Calculated properties

## TiN(111), with a full layer of O in the places of the next N, and H on one O in three, reaction O-H* + Mo(MeCp)(CO)2(NO) → O-Mo(CO)2(NO)* + MeCpH (Mo(MeCp)(CO)2(NO) = dicarbonyl(methylcyclopentadienyl)(nitrosyl)molybdenum), 0.93 nm² cell, gas at 10 Pa
transition-state theory on optB88-vdW//r2SCAN+rVV10 results
remark: r2SCAN+rVV10 missed its lab check on sticking probabilities; the path was followed in a higher electronic state
activation energy for reaction out of the adsorbed state from the Arrhenius equation at 250 °C: 1.33 eV
log10 of the surface reaction rate constant relative to the adsorbed state, k in s⁻¹, T = 250 °C: -0.6
log10 of the rate constant of the reverse reaction in s⁻¹ at 250 °C: 5.6
base-10 logarithm of the reactive sticking coefficient, 250 °C: -9.9

## Ru(0001), with a quarter layer of O in hcp hollows (2×2), reaction RuO4 → RuO3* + O*, 1.01 nm² cell, gas at 10 Pa
transition-state theory on rev-vdW-DF2//r2SCAN+rVV10 results
remark: this method missed its lab check on sticking probabilities; a lower, reacted state exists; its electronic state is in doubt
activation energy for reaction out of the adsorbed state from the Arrhenius equation at 250 °C: 0.30 eV
log10 of the surface reaction rate constant relative to the adsorbed state, k in s⁻¹, T = 250 °C: 10.1
log10 of the rate constant of the reverse reaction in s⁻¹ at 250 °C: 11.5
base-10 logarithm of the per-site forward rate in s⁻¹ at 250 °C, assuming no reverse reaction: 4.3

## an isolated pair of neutral Zr and Ta atoms, lowest electronic state found, spin-unrestricted
scalar-relativistic r2SCAN results
total spin squared ⟨S²⟩ at an interatomic distance of 0.35 Å: 3.78
total spin squared ⟨S²⟩ at an interatomic distance of 0.4 Å: 0.76
total spin squared ⟨S²⟩ at an interatomic distance of 0.45 Å: 0.75
total spin squared ⟨S²⟩ at an interatomic distance of 0.5 Å: 0.76
total spin squared ⟨S²⟩ at an interatomic distance of 0.6 Å: 0.76
total spin squared ⟨S²⟩ at an interatomic distance of 0.7 Å: 0.75

## monoclinic ZrO2 in P21/c, vacancy of O next to a vacancy of O, charge +1, spin 1/2, on the O site with 4 Zr at a mean 2.21 Å and the O site with 3 Zr at a mean 2.09 Å, about C1 symmetry, nucleus: Zr with 6 O at 2.05 to 2.18 Å, 4.14 Å from the atom with the most spin
r2SCAN on HSE06 geometries results
remark: not checked against measurements
CQ(⁹¹Zr): -63.8 MHz

## CH2CHCH dissociation into C2H2 and CH2 on the Ni-terminated (100) surface of δ-Ni2Si (lattice axes b < a < c)
rev-vdW-DF2 results
remark: not checked against measurements
reaction energy with each species adsorbed separately: 0.59 eV

## amorphous SiO2 surface at a coverage of 4.1 OH per nm², C atom (in C3H8HfN; bonded to 3 H and C) of the adsorbed product of the step O-H* + (O)2Hf(NEtMe)2* → (O)3Hf(NEtMe)* + HNEtMe (earlier: Hf(NEtMe)4 binds at O-H and loses NEtMe as HNEtMe, then the grafted group loses NEtMe as HNEtMe to another O-H), 0.69 nm⁻² coverage
r2SCAN ΔSCF on r2SCAN+rVV10 geometries results
remark: not checked against measurements; one small patch, and a learned potential made the glass; the surface is metastable, as it has a lower form; the product may have lower forms
ΔBE(C 1s) vs. C bonded to 3 H and 1 C in Hf(NEtMe)4(g): 0.33 eV
initial-state part of the C 1s shift (relative to C bonded to 3 H and C in gaseous Hf(NEtMe)4): 0.68 eV
final-state (screening) part of the C 1s shift (relative to C bonded to 3 H and C in gaseous Hf(NEtMe)4): -0.35 eV

## α-PbO2-type TiO2, stress σ = 0
LDA results
remark: the same calculation in r2SCAN+rVV10 missed its lab check; these methods wrongly put other TiO2 phases below rutile; the α-PbO2-type cell's phonons weren't tested
relative phase energy E − E(rutile): -28.5 meV per formula unit

## dissociation of adsorbed AlClI3 into adsorbed AlClI2 and I on the Al/Rh-terminated RhAl(110) surface
rev-vdW-DF2 results
remark: this method puts whole depositions too far uphill; a pose with a barely broken bond is lower
reaction energy with each species adsorbed separately: -0.72 eV

## gas-phase dissociative ionization e⁻ + TMDSO → CH3SiH(O)CH3 + SiHMe2⁺ + 2 e⁻, parent molecule: 1,1,3,3-tetramethyldisiloxane
PBE0-D3(BJ)//ωB97X-D3(BJ) results
remark: not checked against measurements
thermochemical threshold Eth(0 K): 12.25 eV

## monoclinic hafnium oxide, Ru incorporated on the Hf sublattice, N↑ − N↓ equivalent to 0 μB at q = -2 and 1 μB at q = -3
HISS results
remark: a lower electronic state was found; one charge is never the lowest (negative U); the carrier changes its orbital on the way; one vibration describes it poorly; the host also self-traps holes; from an extrapolated curve; such barriers missed their lab check, and real ones can be far lower
non-radiative hole-capture barrier by Marcus theory, starting from charge state -3: 1.48 eV

## reaction IrCp(CO)2(g) → Ir(s) + 19/4 C(s) + CO2(g) + 5/4 CH4(g)
RPBE//rev-vdW-DF2 results
remark: this method missed its lab check, putting depositions too far uphill
electronic energy change of the reaction, ΔE: -2.60 eV
reaction free energy at 200 °C with each gas at 1 bar: -3.05 eV
reaction free energy at 300 °C with each gas at 1 bar: -3.14 eV
reaction free energy at 400 °C with each gas at 1 bar: -3.23 eV

## reactant complex of the gas-phase abstraction CuI + SiH3 → Cu + SiH3I, spin multiplicity 2
PBE0-D3(BJ)//ωB97X-D3(BJ) results
remark: not checked against measurements
relative enthalpy at 298 K (vs. separated reactants): -118.4 kJ/mol

## α-silicon nitride, In incorporated on the Si sublattice, Wyckoff position 6c, coordinated by 4 N at an average distance of 1.74 Å
r2SCAN results
closest indium–nitrogen distance, charge state -3: 2.25 Å
indium displacement from the lattice site in the -3 charge state: 2.01 Å

## reaction Ir(acac)2* → Ir(CH3C(O)CHC(CH2)O)(acac)* + H* on Al/Ir-terminated IrAl(110), acac: acetylacetonate
rev-vdW-DF2 results
remark: this method puts whole depositions too far uphill
reaction energy with each species adsorbed separately: -0.57 eV

## the reaction CHNH2* → NH2* + CH* on Rh(111)
harmonic transition-state theory on RPBE//rev-vdW-DF2 results
log10(kf/s⁻¹) at 200 °C: 3.6
log10(kf/s⁻¹) at 300 °C: 5.4
log10(kf/s⁻¹) at 400 °C: 6.7
log10(k_rev/s⁻¹) at 300 °C, per site at unit coverages: 1.3

## the reaction Mo(NH)Cl* + H* → Mo(NH)* + HCl* on Mo/N-terminated β-Mo2N(001)
optB88-vdW//rev-vdW-DF2 results
remark: the same calculation in rev-vdW-DF2 missed its lab check; the program warned about an electronic state; probably too high; only an estimate, as no saddle converged
energy barrier measured from the isolated adsorbed reactants: 2.99 eV

## Te + La system (two neutral atoms in free space), ΔE = E_pair − ΣE_atom, lowest electronic state identified
scalar-relativistic ωB97M-V results
remark: not checked against measurements
potential energy of interaction with the atoms 1.4 Å apart: 76.06 eV
potential energy of interaction with the atoms 1.5 Å apart: 53.14 eV
potential energy of interaction with the atoms 1.6 Å apart: 37.01 eV
potential energy of interaction with the atoms 1.8 Å apart: 16.41 eV
potential energy of interaction with the atoms 2 Å apart: 5.184 eV
potential energy of interaction with the atoms 2.2 Å apart: -0.490 eV

## w-AlN:In with In at 16.7% of cation sites, (0001) growth plane, -1% biaxial strain, disorder represented by a single quasi-random Al40In8N48 supercell
HSE06 on r2SCAN+rVV10 geometries results
remark: this method missed its lab check
theoretical band gap Eg (counting any defect levels): 4.3 eV

## gas-phase reaction e + SnF2(NH2) → NH2⁺ + SnF2 + 2e
CCSD(T)//ωB97X-D3(BJ) results
remark: not checked against measurements
thermochemical threshold Eth(0 K): 12.13 eV

## gaseous BMe2(AsH3)⁺, singlet, cation of: (arsine)dimethylboron
ωB97X-D3(BJ) results
r(B-C) (center to ligand): 1.539 Å
distance between B and As: 2.109 Å
smallest As–B–C bond angle: 113 degrees
max. bond angle As-B-C: 115 degrees
C–B–C interatomic angle: 132 degrees

## scandium-doped TiO2 in the rutile phase (3 Sc replacing Ti, 1 Sc interstitial, 16-f.u. cell), lowest-energy config. found, stress = 0, SG P1, ideal rutile axes, a ≤ b
PBEsol results
remark: the same calculation in r2SCAN+rVV10 missed its lab check; the rutile cell can't hold a distortion that may lower it; undoped rutile TiO2 comes out much too soft
soft-mode frequency (E ∥ a): 167 cm^-1
soft-mode frequency ωs in the b direction: 167 cm^-1
frequency of the soft mode polarized along c: 88 cm^-1
soft-mode fraction of the ionic dielectric tensor component ε_ion,aa: 0.15
relative weight of the soft mode in the phonon part of the permittivity (E ∥ b): 0.12
fraction of the c-axis ionic permittivity due to the soft mode: 0.14

## gaseous ReS2, name: rhenium disulfide
ωB97M-V//ωB97X-D3(BJ) results
remark: the doublet is spin-contaminated, so the true gap may differ much
doublet-state electronic energy with respect to the quartet state: 0.33 eV

## gas-phase dissociative ionization e⁻ + CF3C≡CF → CF3 + C2F⁺ + 2 e⁻, parent molecule: tetrafluoropropyne
B2GP-PLYP-D3(BJ)//ωB97X-D3(BJ) results
remark: this method's mean absolute error is over its lab check's limit
thermochemical threshold Eth(0 K): 16.59 eV

## surface reaction Al(CH3)3(ads) + MoO2F2(ads) → Al(CH3)3F(ads) + MoO2F(ads) on Mo(110)
RPBE//rev-vdW-DF2 results
remark: only an estimate, as no saddle converged; further bonds break past the saddle
energy barrier measured from the isolated adsorbed reactants: 0.76 eV